{"compound": "cinnabar (mercuric sulfide)", "space_group": "No. 152", "method": "r2SCAN+rVV10", "density [g/cc]": 8.11, "formation energy ΔEcp relative to the most competing phases [meV per atom]": -158, "cohesive energy [eV/atom]": 2.15, "experiment": "density = 8.12 g/cm³ (cinnabar, 293 K); HgS (phase not stated): cohesive energy = 398.3 kJ/mol (enthalpy of atomisation at 298 K)"}
{"compound": "mercurous tungstate", "space_group": "No. 23", "method": "r2SCAN+D4", "density [g/cc]": 8.43, "formation energy ΔEcp relative to the most competing phases [meV per atom]": 99}
{"compound": "Li2CuPb", "space_group": "F-43m", "method": "r2SCAN", "density [g/cc]": 7.24, "formation energy ΔEcp relative to the most competing phases [meV per atom]": 44, "cohesive energy [eV/atom]": 2.70, "DOS at the Fermi level [per eV per atom]": 0.25}
{"compound": "Lu3TlRb2O6", "space_group": "No. 12", "method": "r2SCAN", "density [g/cc]": 8.49, "cohesive energy [eV/atom]": 5.61}
{"compound": "ZnSrH4", "space_group": "No. 36", "method": "r2SCAN", "density [g/cc]": 3.79, "formation energy ΔEcp relative to the most competing phases [meV per atom]": 69, "cohesive energy [eV/atom]": 2.45}
{"compound": "Al7Ni3CoLi3", "space_group": "No. 160", "method": "r2SCAN", "density [g/cc]": 4.31, "formation energy ΔEcp relative to the most competing phases [meV per atom]": 9, "cohesive energy [eV/atom]": 3.95, "DOS at the Fermi level [per eV per atom]": 0.25}
{"compound": "Ni2NaS3", "space_group": "No. 166", "method": "r2SCAN", "density [g/cc]": 3.62, "formation energy ΔEcp relative to the most competing phases [meV per atom]": 20, "cohesive energy [eV/atom]": 3.87}
{"compound": "BaSbI", "space_group": "P21/m", "method": "HSE06+D3", "density [g/cc]": 6.01, "formation energy ΔEcp relative to the most competing phases [meV per atom]": -44}
{"compound": "VCu2NaS4", "space_group": "No. 111", "method": "r2SCAN", "density [g/cc]": 3.01, "cohesive energy [eV/atom]": 4.03}
{"compound": "Zn4In2O7", "space_group": "P63/mmc", "method": "r2SCAN", "density [g/cc]": 6.11, "formation energy ΔEcp relative to the most competing phases [meV per atom]": 79, "cohesive energy [eV/atom]": 3.99}
{"compound": "CsTlF4", "space_group": "P4/mmm", "method": "r2SCAN", "density [g/cc]": 5.29, "formation energy ΔEcp relative to the most competing phases [meV per atom]": 48, "cohesive energy [eV/atom]": 3.41, "experiment": "CsTlF4 (Pca21): density = 5.86 g/cm³ (X-ray)"}
{"compound": "Hg2SrBa2", "space_group": "No. 127", "method": "r2SCAN+rVV10", "density [g/cc]": 6.44, "formation energy ΔEcp relative to the most competing phases [meV per atom]": 38, "cohesive energy [eV/atom]": 2.04, "DOS at the Fermi level [per eV per atom]": 0.92}
{"compound": "Cd3HgS4", "space_group": "No. 164", "method": "r2SCAN+rVV10", "density [g/cc]": 5.37, "cohesive energy [eV/atom]": 2.59, "DOS at the Fermi level [per eV per atom]": 0.053}
{"compound": "alpha-palladium dichloride", "space_group": "No. 58", "method": "r2SCAN+rVV10", "density [g/cc]": 4.38, "formation energy ΔEcp relative to the most competing phases [meV per atom]": 36, "cohesive energy [eV/atom]": 3.03, "experiment": "density = 4 g/cm³ (rhombic); PdCl2 (phase not stated): cohesive energy = 2.83 eV per atom (heats of formation)"}
{"compound": "CdAg", "space_group": "No. 221", "method": "r2SCAN", "density [g/cc]": 9.77, "formation energy ΔEcp relative to the most competing phases [meV per atom]": -8, "DOS at the Fermi level [per eV per atom]": 0.24}
{"compound": "Al16Ir7Sc6", "space_group": "No. 225", "method": "r2SCAN", "density [g/cc]": 7.29, "formation energy ΔEcp relative to the most competing phases [meV per atom]": 6, "cohesive energy [eV/atom]": 5.48, "DOS at the Fermi level [per eV per atom]": 0.47}